First-principles data

When CsNa2Bi in P-3m1 is calculated with r2SCAN+rVV10, the hole mass (in the ab plane) is 1.3 m_e and the hole mass (along c) is 2.2 m_e.
We ran r2SCAN on full-Heusler Fe2TiSn and found that its net magnetic moment is 0.0 μB/atom.